Simulation summary

When monoclinic sodium silicide in C2/c is calculated with r2SCAN (remark: doubtful: it includes the strain energy of another functional's geometry), the formation energy is -0.07 eV per atom.
We ran r2SCAN on Cr4C3N in Pm-3m (remark: not the ground state; doubtful) and found that its formation energy is -0.14 eV per atom.
Experimentally, ZrO2 (α, P21/c) has a formation enthalpy of -1097.5 kJ/mol (298 K). We ran LDA on t-zirconia (remark: doubtful: it includes the strain energy of another functional's geometry) and found that its formation energy is -3.94 eV per atom.
When SnWO5 in Pmn21 is calculated with r2SCAN (remark: doubtful: it includes the strain energy of another functional's geometry), the formation energy is -1.96 eV per atom.
We ran PET-OMat-S (machine-learned potential) on hexagonal GePt$_6$Si$_2$ in P-6 and found that its formation energy is -0.54 eV per atom.
We ran PBEsol on tetragonal copper cadmium nitride Cu$_2$Cd$_2$N in P4/mmm and found that its formation energy is 0.35 eV per atom.
We ran SevenNet-l3i5 (machine-learned potential) on rhombohedral scandium titanium oxide Sc$_4$Ti$_3$O$_{12}$ in R-3 and found that its formation energy is -3.24 eV per atom.
We ran rev-vdW-DF2 on tetragonal zinc copper oxide ZnCuO$_2$ in P4mm and found that its formation energy is -0.86 eV per atom.
We ran SevenNet-0 (machine-learned potential) on La2YLuO6 in P3m1 (P3m1 order with 10% unlike pairs) and found that its formation energy is -3.49 eV per atom.
We ran SevenNet-l3i5 (machine-learned potential) on tetragonal ordered TiGaSn$_{0.5}$Ge$_{0.5}$ in P4mm and found that its formation energy is -0.40 eV per atom.
When LiZn2 in P6/mmm is calculated with PET-OMAD-S (machine-learned potential), the formation energy is -0.17 eV per atom.
We ran PBE+U on monoclinic LiO$_8$P$_2$V$_2$ in P2$_1$ and found that its formation energy is -2.67 eV per atom.
We ran PBE+U on monoclinic potassium nickel vanadium oxide K$_4$NiV$_2$O$_6$ in C2/m and found that its formation energy is -1.75 eV per atom.
We ran r2SCAN on HfTa3Si4 in Pmmm and found that its formation energy is -0.28 eV per atom.
When orthorhombic tantalum tungsten molybdenum phosphide TaWMo$_2$P$_4$ in Pmm2 is calculated with PBE, the formation energy is -0.67 eV per atom.
We ran MACE-MPA-0 (machine-learned potential) on cubic yttrium lutetium oxide YLuO$_3$ in Pm-3m and found that its formation energy is -3.06 eV per atom.
Measurements on LiAlO2 (γ, P41212) find a formation enthalpy of -1188.7 kJ/mol (298.15 K, solution calorimetry). We ran rev-vdW-DF2 on LiAlO2 in P4mm and found that its formation energy is -2.38 eV per atom.
We ran PBE on G-phase Ni$_{16}$Si$_7$V$_6$ and found that its formation energy is -0.47 eV per atom.
We ran r2SCAN on rhombohedral silver tantalum sulfide AgTaS$_3$ in R3c and found that its formation energy is -0.72 eV per atom.
We ran MACE-MPA-0 (machine-learned potential) on trigonal Hg$_6$S$_5$Se in P3m1 and found that its formation energy is -0.15 eV per atom.
We ran PBE on Al<sub>3</sub>Fe<sub>2</sub>Sm in Pbcm, orthorhombic and found that its formation energy is -0.17 eV per atom.
We ran MACE-MPA-0 (machine-learned potential) on Ga2AlP3 in Cm and found that its formation energy is -0.49 eV per atom.
When rhombohedral CdSeSnTe in R3m is calculated with WC, the formation energy is -0.39 eV per atom.
We ran LDA on Ca2PbSnF8 in P4mm (remark: doubtful: it includes the strain energy of another functional's geometry) and found that its formation energy is -3.19 eV per atom.
When InGaAs2 in P3m1 is calculated with PBE+D3(BJ), the formation energy is -0.21 eV per atom.
When tetragonal barium tantalum osmium oxide Ba$_2$TaOsO$_6$ in P4/mmm is calculated with PBEsol, the formation energy is -2.49 eV per atom.
When tetragonal zirconium niobium fluoride ZrNbF$_6$ in I4/mmm is calculated with PBEsol, the formation energy is -2.97 eV per atom.
Experimentally, Nb2O5 (phase not stated) has a formation enthalpy of -1903.3 kJ/mol. When orthorhombic niobium pentoxide in Pmm2 is calculated with PBEsol, the formation energy is -2.69 eV per atom.
When tetragonal intermetallic Mn$_3$CoNi$_8$ in P4/mmm is calculated with SevenNet-l3i5 (machine-learned potential), the formation energy is -0.08 eV per atom.
When rhombohedral scandium yttrium nitride ScYN$_2$ in R-3m is calculated with r2SCAN, the formation energy is -2.07 eV per atom.
When tetragonal strontium aluminum niobate in P4/mmm is calculated with LAK (remark: doubtful: it includes the strain energy of another functional's geometry), the formation energy is -3.21 eV per atom.
We ran PET-OMAD-S (machine-learned potential) on Sc4In3N7 in R-3m (R-3m order with 43% unlike pairs) and found that its formation energy is -1.10 eV per atom.